## amorphous GaZnO_x (Ga/Zn = 1/2), O atom (bonded to 4 Zn; 3.21 Å from the defect) at interstitial H (charge -1; as a hydroxyl; nearest metals Zn at 2.5 Å, Zn at 2.7 Å, Zn at 2.8 Å, Ga at 2.9 Å and Ga at 3.0 Å)
HSE06 on r²SCAN geometries results
remark: such values missed their lab check; a learned potential made the glass; it may ionize in a larger cell; metals trap two of the electrons, and in HSE06 such forms are almost never as stable as charge +1
quadrupole coupling C_Q of ¹⁷O: 3.09 MHz

## wurtzite GaN (P63mc), P on N's site next to a vacancy of N, charge 0, spin 1/2, about Cs symmetry, nucleus: Ga with 3 N at 1.94 to 1.99 Å, with the most spin, mean of 2 alike
DD-PBE0 on HSE06 geometries results
quadrupole coupling eQVzz/h of ⁶⁹Ga: 27.3 MHz
net spin on the atom (in its Voronoi cell): 0.164 electrons

## Al(N(CH3)2)2Cl adsorbed on Al-terminated θ-CuAl2(001)
rev-vdW-DF2 results
shortest bond from adsorbate Al to surface Al: 2.63 Å
shortest bond from adsorbate N to surface Al: 2.01 Å
longest Al-N bond length within the adsorbate: 1.96 Å
longest C-N bond length within the adsorbate: 1.49 Å
Al-Cl bond length within the adsorbate: 2.16 Å

## low-density amorphous InGaZnO4 (4.75 g/cm³), Ga atom (with a share of the trapped electrons; neighbours O at 1.89, 1.93 and 1.94 Å; nearest metal Zn at 2.82 Å; 1.9 Å from the defect) at an O vacancy (charge 0; the missing O was bonded to 2 In, 1 Ga and 1 Zn; nearest metals Zn at 1.8 Å, Ga at 1.9 Å, In at 2.6 Å, In at 2.6 Å and Ga at 3.3 Å)
LAK on r²SCAN geometries results
remark: such values missed their lab check; a learned potential made the glass; the sign means little, as η is near 1
quadrupole coupling C_Q of ⁷¹Ga: -13.4 MHz
field-gradient asymmetry η: 0.96

## pristine Mo(110), Cl atom (bonded to Al, and to Mo of the surface) of intact adsorbed AlMe2Cl, adsorbed at an areal density of 0.89/nm²
r²SCAN on r²SCAN+rVV10 geometries results
remark: at best metastable, as a reacted form is lower
Bader charge of Cl (ground state): -0.78 e
Bader charge of Cl (with the core hole, counting its charge): -0.14 e
adsorbate's gain of Bader electrons with the core hole (which overstates the charge transfer): 0.53

## a Ga vacancy near the interface of Al2O3 on GaN(0001), 0.8 Å into the GaN from interface 1, the Ga face, (0001), of GaN against Al2O3, at a site bonded to 3 N + 1 O
DFT-HSE06 results
remark: one site in one model; includes a wider rearrangement of the stack; not converged with the cell's size; this method missed its lab check; includes rebonding
vertical level above valence band of GaN (charge -2 to -3): 2.97 eV
relaxation energy after the vertical transition (charge -2 to -3): 0.79 eV
vertical level above valence band of GaN (charge -3 to -2): 1.54 eV
relaxation energy after the vertical transition (charge -3 to -2): 0.64 eV
mass-weighted displacement ΔQ between the charge states (-2/-3): 3.8 amu^½ Å

## isolated neutral As–Y atom pair, most stable electronic state found within the spin-unrestricted approach
scalar-relativistic r²SCAN results
expectation value of S² (2.2 Å apart): 0.00

## ZnO (P63mc) with Nb on 2.78% of the Zn sites (1.2×10²¹ cm⁻³), periodic array of neutral dopants, at the undoped r2SCAN lattice, site symmetry m, no spin-orbit coupling
TASK on r²SCAN geometries results
remark: not checked against measurements; another form is close in energy, and other methods may prefer it
magnetic moment per dopant: 2.05 μB
magnetic moment on Nb: 1.56 μB
magnetic moment on Nb's neighbors: 0.00 μB